DFT results

compound & symmetry & method & min. optical phonon freq. at Γ (imag. as negative) [cm-1] \\
\hline
trigonal LaNiO$_{6}$I & P312, #149 & CHGNet 0.3.0+D3(BJ) (machine-learned potential) & 85.62 \\